Computed values

We ran DD-r2SCAN on a vacant carbon site in β-SiC (spin magnetic moments of 0 and 1 μB in charge states +2 and +1, respectively) (remark: such values missed their lab check) and found that its PL FWHM (0 K, hole capture, initial charge +1) is 0.43 eV.